Simulation summary

an O vacancy with 2 La in place of 2 Hf beside it near the interface of monoclinic HfO2(001) on amorphous SiO2, 0.7 Å into the monoclinic HfO2 from interface 1 by TASK (remark: one site in one model; one charge is only metastable; involves a charge at which the stack's own anions bond to each other; the same calculation in HSE06 missed its lab check) -> defect level (+2/+1) measured from the valence band edge of monoclinic HfO<sub>2</sub> -0.24 eV, defect level (+2/0) measured from the valence band edge of monoclinic HfO<sub>2</sub> -0.51 eV